diamond cubic Si [Fd-3m], Ge on Si's site next to interstitial C, charge -1, spin 1/2, about Cs symmetry, nucleus: Si with 4 Si at 2.36 to 2.43 Å, 5.72 Å from the atom with the most spin
functional: PBEsol on HSE06 geometries
integrated spin magnetization in the atom's Voronoi volume: 0.034 electrons

low quartz (silicon(IV) oxide), Mg-for-Si substitution (Mg_Si), charge -1, spin 1/2, about C1 symmetry, nucleus: Si with 4 O at 1.56 to 1.64 Å, 3.65 Å from the atom with the most spin
functional: HSE06
remark: HSE06, which gave the structure, may spread the hole too far
integrated spin magnetization in the atom's Voronoi volume: 0.000 electrons

4H-carborundum, B-O pair (B_Si–O_C), 4H polytype, charge 0, spin 1/2, on the hexagonal site of C and the quasi-cubic site of Si, about Cs symmetry, nucleus: Si with 1 O at 1.85 Å and 3 C at 1.85 to 1.86 Å, 3.6 Å from the atom with the most spin, mean of 2 alike
functional: DD-PBE0 on HSE06 geometries
integrated spin magnetization in the atom's Voronoi volume: 0.037 electrons

monoclinic HfO2 [P21/c], C on O's site next to C on O's site, charge -1, spin 1/2, on the O site with 4 Hf at a mean 2.20 Å and the O site with 3 Hf at a mean 2.08 Å, about C1 symmetry, nucleus: Hf with 6 O at 2.02 to 2.51 Å and 1 C at 2.23 Å, 2.23 Å from the atom with the most spin
functional: HSE06
integrated spin magnetization in the atom's Voronoi volume: 0.072 electrons
spin-up minus spin-down p occupation in the atom's PAW sphere: 0.001 electrons
atomic d spin population ρd (PAW sphere): 0.059 electrons

β-trisilicon tetranitride [#176], native N interstitial (Nᵢ), charge 0, spin 1/2, about Cs symmetry, nucleus: Si with 4 N at 1.72 to 1.74 Å, 4.25 Å from the atom with the most spin, mean of 2 alike
functional: r2SCAN on HSE06 geometries
integrated spin magnetization in the atom's Voronoi volume: 0.003 electrons

sinoite (disilicon dinitride oxide), N-vacancy pair (N_O–Va_O), charge 0, spin 1/2, about Cs symmetry, nucleus: Si with 1 O at 1.62 Å and 3 N at 1.72 to 1.73 Å, 3.85 Å from the atom with the most spin, mean of 2 alike
functional: PBEsol on HSE06 geometries
integrated spin magnetization in the atom's Voronoi volume: 0.001 electrons

InGaZnO4 [P2/m], F on O's site next to interstitial F, Ga and Zn ordered in rows, charge +2, spin 1, on the O site with 2 Ga and 2 Zn at a mean 1.99 Å, about C1 symmetry, nucleus: F with 1 Ga at 1.89 Å and 2 Zn at 2.00 to 2.03 Å, part of the defect, 4.51 Å from the atom with the most spin
functional: PBEsol on HSE06 geometries
remark: the defect's images may have set the spin's place
integrated spin magnetization in the atom's Voronoi volume: 0.021 electrons